Computed values

Ti3Ni4As4 [I-42m]
functional: r2SCAN meta-GGA
formation energy per atom: -0.8 eV/atom

CaLa5Se6 [C2/m]
functional: r2SCAN+rVV10
formation energy per atom: -2.3 eV/atom